Calculated properties

Calculations on LaHf$_2$Cd$_3$In$_6$ (#12) with MACE-MPA-0 (machine-learned potential) yield a shear modulus (Hill average) of 33.03 GPa, a Young's modulus (Hill average) of 84.09 GPa, a Poisson's ratio (Hill average) of 0.273, a longitudinal speed of sound in a polycrystal of 3.439 km/s, a transverse speed of sound in a polycrystal of 1.922 km/s and an elastic Debye temperature of 222.2 K.
Calculations on Li$_2$TeO$_3$ (#150) with r2SCAN+D3(BJ) yield a formation energy of -1.60 eV/atom.
With SCAN, we obtain for ScPtCu (I4mm) a density of states within about 0.2 eV of the Fermi level of 0.491 states/eV per atom and a mean Fermi velocity of 4.668 10⁵ m/s.
Calculations on CdMnSe2 (Pmm2) with r2SCAN meta-GGA (remark: not the ground state) yield a mean electron effective mass of 0.09 m_e.
With SevenNet-l3i5 (machine-learned potential), we obtain for CsNdSe$_2$ (#166) a shear modulus (Hill average) of 15.59 GPa, a Young's modulus (Hill average) of 39.80 GPa, an elastic constant C11 of 52.91 GPa, an elastic constant C12 of 16.99 GPa, an elastic constant C13 of 19.73 GPa and an elastic constant C33 of 48.82 GPa.
Measurements on Ga0.2In0.8Sb (alloy, F-43m) find a band gap of 0.23 eV (polycrystal, 300 K, electrical and optical). With HSE06 hybrid DFT, we obtain for In4GaSb5 (Imm2) a calculated smallest direct gap of 0.281 eV.
In experiments on unstrained HfO2 (monoclinic, P21/c), the band gap is 5.7 eV. Calculations on monoclinic HfO$_2$ (#14) (under +4.5% shear between [100] and [010]) with HISS+SOC yield a calculated band gap of 6.52 eV.
With r2SCAN+D3(BJ)-ATM, we obtain for n = 2 Ruddlesden–Popper Sr$_3$Ti$_2$O$_7$ (biaxial ε$_∥$ = -0.8%, (001) plane) (remark: without LO-TO splitting) a highest zone-center phonon frequency of 688 cm-1.
Calculations on In$_4$SeS$_5$ (#8) with r2SCAN+D3(BJ)-ATM yield an energy of mixing from In2S3 and In2Se3 in the Cm structure of 3.652 meV/atom.
Calculations on Rb$_2$NaLiTe$_2$ (#115) with GGA-PBEsol yield a shear modulus (Hill average) of 9.42 GPa, a Young's modulus (Hill average) of 24.17 GPa, an elastic constant C11 of 33.26 GPa, an elastic constant C12 of 9.15 GPa and an elastic constant C13 of 13.73 GPa.
With GGA-PBEsol, we obtain for YZrAs$_2$ (#166) an elastic constant C13 of 78.68 GPa, an elastic constant C33 of 158.8 GPa, an elastic constant C44 of 90.44 GPa, a Poisson's ratio (Hill average) of 0.253, a longitudinal speed of sound in a polycrystal of 5.425 km/s and a transverse speed of sound in a polycrystal of 3.121 km/s.
With PET-MAD-S 1.6+D3(BJ) (machine-learned potential), we obtain for BSF (#38) a lowest optical phonon at the zone centre (negative if imaginary) of 79.03 cm⁻¹.
Calculations on NbTi$_3$Sb$_2$P$_2$ (#156) with GGA-PBEsol yield a formation energy of -0.91 eV/atom.
Calculations on Cu2InAlS4 (I-42m) with GGA-PBEsol yield a bulk modulus of 84 GPa.
With r2SCAN+rVV10+SOC, we obtain for CsAg$_2$RhF$_6$ (#148) (uniaxially strained by +0.8% along [11$\bar{2}$0]) a calculated band gap of 2.13 eV.
With r2SCAN+D3(BJ)-ATM, we obtain for MgZnCuInS$_4$ (#82) a mean electronic relative permittivity of 5.942 and a long-wavelength refractive index (mean over directions) of 2.438.
With PBEsol+DMFT, we obtain for CaRu$_2$Zn$_2$B (#123) a calculated band gap of 0.00 eV.
With HSE03, we obtain for MnFe7 (Fm-3m) (on the lattice of MnNi7) a lowest optical phonon at the zone centre (negative if imaginary) of 127.4 cm⁻¹.
Calculations on SrCaPt$_3$Zn (#160) with PET-OMAD-S (machine-learned potential) (remark: without LO-TO splitting) yield a highest zone-center phonon frequency of 225 cm-1.
Calculations on WMoRhPt (Pmmm) with r2SCAN meta-GGA yield a bulk modulus of 307 GPa.
With vdW-DF-C09, we obtain for AgLaPtAu (#160) (remark: doubtful: it includes the strain energy of another functional's geometry) a formation energy of -0.57 eV/atom.
With r2SCAN meta-GGA, we obtain for WMo$_2$Ta (#123) an elastic Debye temperature of 382.7 K.
With LAK, we obtain for Hf$_4$InAl (#187) a density of states within about 0.2 eV of the Fermi level of 0.877 states/eV per atom.
Calculations on Mg$_6$TiO$_8$ (#225) (under uniaxial strain of +1.5% in the [001] direction, other dimensions fixed) with DFT-LDA (remark: without LO-TO splitting) yield a highest zone-center phonon frequency of 663 cm-1.